DFT results

P63/mmc Ti2GaN(0001) on Pnnm OsAs2(010)
functional: r2SCAN+rVV10
remark: this method failed a lab check: work of separation
separation work: 4.49 J/m²

R-3m Ge4As2Te7(0001) on Fm-3m PbS(111)
functional: r2SCAN+rVV10
separation work: 0.341 J/m²
shortest nearest-neighbour distance across the interface: 3.43 Å

P63mc InN(10-10) on Pbcn CaNb2O6(100)
functional: r2SCAN+rVV10
separation work: 1.36 J/m²
shortest nearest-neighbour distance across the interface: 2.25 Å
interface dipole: 3.10 eV

Ag3Sn (100)/BaBiO3 (001) stack
functional: r2SCAN+rVV10
remark: this method failed a lab check: work of separation
separation work: 0.762 J/m²

Fm-3m Rb2PbCl6(110) on P-4m2 InGaAs2(100) [zincblende (110)]
functional: r2SCAN+rVV10
separation work: 0.793 J/m²
shortest nearest-neighbour distance across the interface: 2.24 Å
interface dipole: 1.00 eV

LiZnP (110)/NaInSe2 (10-14) stack
functional: r2SCAN+rVV10
separation work: 0.693 J/m²
shortest nearest-neighbour distance across the interface: 2.54 Å
interface dipole: 0.0234 eV

Hf3AlN (001)/Hf5Ge3 (10-10) stack
functional: r2SCAN+rVV10
separation work: 3.22 J/m²
shortest nearest-neighbour distance across the interface: 2.66 Å
ΔΦ (film relative to the substrate): 0.188 eV

CoAl (111)/cubic ZrO2 (111) stack
functional: r2SCAN+rVV10
remark: this method failed a lab check: work of separation
separation work: 1.79 J/m²

Ir (001)/bismite-type Bi2O3 (−101)
functional: r2SCAN+rVV10
remark: this method failed a lab check: a work of adhesion's change between two substrates
ideal work of separation (W_sep): 1.60 J/m²
work of adhesion (limited to the metal's work of cohesion): 1.60 J/m²
angle of contact: 123 degrees

Mo5Si3 (101)/ScPd3 (111) stack
functional: r2SCAN+rVV10
separation work: 3.86 J/m²
shortest nearest-neighbour distance across the interface: 2.41 Å
ΔΦ (film relative to the substrate): -0.00542 eV

rhombohedral Ga2O3 (01-12)/Ta3N5 (110) stack
functional: r2SCAN+rVV10
separation work: 1.75 J/m²
shortest nearest-neighbour distance across the interface: 1.87 Å
interface dipole: -0.276 eV

NaI (110)/CuInSe2 (101) stack
functional: r2SCAN+rVV10
separation work: 0.449 J/m²
shortest nearest-neighbour distance across the interface: 2.72 Å
interface dipole: -1.08 eV

GaSb (111)A/rhombohedral MoS2 (0001) stack
functional: r2SCAN+rVV10
separation work: 0.361 J/m²
shortest nearest-neighbour distance across the interface: 3.21 Å
interface dipole: -0.636 eV

BAs (111)B/K3P (10-10) stack
functional: r2SCAN+rVV10
separation work: 1.42 J/m²
shortest nearest-neighbour distance across the interface: 2.30 Å

La2Hf2O7 (110)/CdF2 (110) stack
functional: r2SCAN+rVV10
separation work: 1.36 J/m²
shortest nearest-neighbour distance across the interface: 2.11 Å
interface dipole: 0.274 eV

I-42d CuGaS2(110) on F-43m ScNiSb(110)
functional: r2SCAN+rVV10
separation work: 1.37 J/m²
shortest nearest-neighbour distance across the interface: 2.25 Å
interface dipole: 1.10 eV